Calculated properties

Crystal & Symmetry & Case & Functional & Remark & Highest phonon wavenumber at q = 0 (without LO–TO splitting) [1/cm] \\
\hline
WPt$_{7}$ & I4/mmm & - & GFN1-xTB (tight binding) & without LO-TO splitting & 151 \\
Pd3NiAu2 & P4/mmm & - & PBEsol & without LO-TO splitting & 239 \\
LaGaWO6 & P312 & - & PET-OMat-S (machine-learned potential) & without LO-TO splitting & 762 \\
RbIn$_{2}$TlSe$_{4}$ & P$\bar{6}$m2 & - & PET-OMAD-S (machine-learned potential) & without LO-TO splitting & 200 \\
GdC$_{2}$ (gadolinium dicarbide) & C2/m & - & r²SCAN & without LO-TO splitting & 1752 \\
SrCa$_{2}$Pd$_{9}$ & R$\bar{3}$m & - & MACE-MPA-0 (machine-learned potential) & without LO-TO splitting & 221 \\
LaMnSbO6 & P312 & - & PET-OMat-S (machine-learned potential) & without LO-TO splitting & 651 \\
W$_{3}$Pt$_{2}$ & P6$_{3}$/mmc & - & SevenNet-0 (machine-learned potential) & without LO-TO splitting & 199 \\
MgIn2SnN4 & I-42m & - & PET-OMat-S (machine-learned potential) & without LO-TO splitting & 590 \\
In$_{2}$GaAlSb$_{4}$ & Amm2 & +0.5% biaxial strain in the (001) plane & r²SCAN & without LO-TO splitting & 303 \\
Sn$_{2}$GeN & P6$_{3}$/mmc & - & MACE-MPA-0 (machine-learned potential) & without LO-TO splitting & 165 \\
CaMnF$_{6}$ & P312 & - & MACE-MPA-0 (machine-learned potential) & without LO-TO splitting & 536 \\
nickeline (NiAs) & P63/mmc & +0.75% biaxial strain in the (0001) plane & CHGNet 0.3.0 (machine-learned potential) & without LO-TO splitting & 199 \\
Hf2AlO & P63/mmc & - & HSE06 & without LO-TO splitting & 461 \\
InB7P6As2 & P3m1 & - & MACE-MPA-0 (machine-learned potential) & without LO-TO splitting & 543 \\
MgZn$_{6}$S$_{6}$Se & R3m & - & PET-OMat-S+D3(BJ) (machine-learned potential) & without LO-TO splitting & 400 \\
TaRuCoPt & Pmmm & - & BEEF-vdW & without LO-TO splitting & 219 \\
Cs$_{2}$Rb$_{2}$KCuSb$_{2}$ & R$\bar{3}$m & - & MACE-MPA-0 (machine-learned potential) & without LO-TO splitting & 212 \\
PtCd15 & P-6m2 & - & PBEsol & without LO-TO splitting & 148 \\
ScTi$_{2}$As & Cmcm & - & PBEsol & without LO-TO splitting & 295 \\
MnGa2S2Se2 & P1 & - & PBEsol & without LO-TO splitting & 336 \\
C$_{5}$H$_{8}$F$_{4}$N$_{2}$O & C2/c & - & r2SCAN+rVV10 & without LO-TO splitting & 3107 \\
Hf$_{3}$Ge$_{2}$SiN$_{8}$ & R3m & - & SevenNet-0 (machine-learned potential) & without LO-TO splitting & 828 \\
SnSiC$_{2}$ & R3m & on the lattice of GeSiC2 & r2SCAN+rVV10 & without LO-TO splitting & 1062 \\